{"compound": "GeSi2N4", "space_group": "I-42d", "system": "neutral Si vacancy, 28-atom cell, from the pure elements", "method": "PET-OMat-S (machine-learned potential)", "E_f [eV]": 10.23}
{"compound": "TiNi₂AuZn₂", "space_group": "P4mm", "method": "r2SCAN+rVV10", "remark": "doubtful: it includes the strain energy of another functional's geometry", "E_form [eV per atom]": -0.28}
{"compound": "BiSbTe3", "space_group": "P21/m", "system": "sheet, 1 layer", "method": "HSEsol", "theoretical bandgap energy [eV]": 1.22}
{"compound": "ordered InP₀.₂As₀.₄Sb₀.₄(112̄0)", "space_group": "R3m", "system": "6.7 Å thick", "method": "PBE", "theoretical smallest valence-to-conduction band gap at the same k-point [eV]": 0.661}
{"compound": "rutile-type WO₂(1 1 0)", "system": "7.0 Å thick", "method": "PBE", "density of electronic states g(E) within roughly 0.2 eV on either side of the Fermi level [states/eV per atom]": 0.424}
{"compound": "GaAl₂P₃", "space_group": "Imm2", "method": "PET-OMat-S (machine-learned potential)", "V/N [Å³/atom]": 20.9}
{"compound": "NbSiC₂", "space_group": "P3m1", "system": "substitutional As on the C site (next to 4 Si), 1 in every 16 substituted", "method": "PBE", "length of lattice vector a [Å]": 3.266, "unit-cell parameter c [Å]": 11.13, "mean dopant-site bond length (CN = 4) [Å]": 2.285, "lattice volume change on a per-atom basis [%]": 4.087}
{"compound": "Ba₂N(112̄0)", "space_group": "R3̄m", "system": "5.9 Å thick", "method": "PBEsol", "density of electronic states g(E) within roughly 0.2 eV on either side of the Fermi level [states/eV per atom]": 0.571}